Simulation summary

| Crystal | Symmetry | System | Theory | Remark | Result |
|---|---|---|---|---|---|
| AlGaSr2Se5 | Cmc2_1 | Mg on the Ga site | r²SCAN+rVV10 with HSE06 band edges | further charges may be stable | emission width at 300 K (electron capture at charge 0) 0.46 eV |
| VNiTe4 | P2/m | - | r²SCAN+rVV10 | - | exfoliation energy 29.3 meV/Å²; exfoliation energy 124 meV/atom; exfoliation energy without relaxing the layer 36.7 meV/Å²; layer states at Fermi level 0.53 per eV per atom; layer work function 5.10 eV |